Simulation summary

tetragonal Sc5RhAg4 (P4/mmm) by r2SCAN meta-GGA -> average DOS within approximately ±0.4 eV of the Fermi level 0.772 states/eV per atom
monoclinic Sc5Te8 (C2/m), selenium substituting for tellurium (site 2 of 3), substituted fraction x = 1/16 by WC -> average DOS within approximately ±0.4 eV of the Fermi level 0.299 states/eV per atom
monoclinic Ge7Si3C6 (Cm), phosphorus substituting for carbon (site 1 of 6), 8.33% P-doped by DFT-LDA -> average DOS within approximately ±0.4 eV of the Fermi level 0.146 states/eV per atom
cubic ScPt7 (Fm-3m), gold substituting for platinum (next to 10 Pt and 2 Sc), substituted fraction x = 1/28 by r2SCAN+rVV10 -> average DOS within approximately ±0.4 eV of the Fermi level 0.871 states/eV per atom
B19 TiPd (Pmma), Nb substituting for Ti, 1 in 16 by r2SCAN meta-GGA -> average DOS within approximately ±0.4 eV of the Fermi level 1.050 states/eV per atom
orthorhombic CoPTe (Pmn2_1), neutral tellurium antisite on the phosphorus site, 24 atoms per supercell by DFT (PBEsol) -> average DOS within approximately ±0.4 eV of the Fermi level 0.372 states/eV per atom
monoclinic Ag5Al3 (Cm), neutral interstitial hydrogen atom, 32 atoms per supercell by vdW-DF -> average DOS within approximately ±0.4 eV of the Fermi level 0.236 states/eV per atom
monoclinic Ba2LaO3 (C2/m) by r2SCAN meta-GGA -> average DOS within approximately ±0.4 eV of the Fermi level 0.268 states/eV per atom
Zr2NiAu3Al2 (P3m1), neutral C interstitial, 32-atom cell by DFT-LDA -> average DOS within approximately ±0.4 eV of the Fermi level 0.425 states/eV per atom
tetragonal Zr4NbAu3 (P4/mmm), hafnium substituting for niobium, substituted fraction x = 1/4 by DFT (PBEsol) -> average DOS within approximately ±0.4 eV of the Fermi level 0.959 states/eV per atom
NbRu2Cu (P4/mmm), Ag substituting for Ru, 1 in 16 by DFT (PBEsol) -> average DOS within approximately ±0.4 eV of the Fermi level 0.811 states/eV per atom
WPt2 (Immm) by OFR2 -> average DOS within approximately ±0.4 eV of the Fermi level 0.518 states/eV per atom
tetragonal MgLa2Ga2 (P4/mbm), zinc substituting for gallium, substituted fraction x = 1/12 by DFT-LDA (remark: doubtful: the cell isn't fully relaxed) -> average DOS within approximately ±0.4 eV of the Fermi level 1.042 states/eV per atom
rhombohedral Hf2Mo3Cr (R-3m), neutral chromium antisite on the molybdenum site, 24 atoms per supercell by DFT (PBEsol) -> average DOS within approximately ±0.4 eV of the Fermi level 0.660 states/eV per atom
monoclinic Sc8GaB18 (C2/m), closely spaced impurity pair by DFT (PBEsol) -> average DOS within approximately ±0.4 eV of the Fermi level 0.268 states/eV per atom, defect pairing energy (negative when pairing is favourable) 0.078 eV
LaNi4Zn8 (C2/m) by r2SCAN meta-GGA -> average DOS within approximately ±0.4 eV of the Fermi level 0.538 states/eV per atom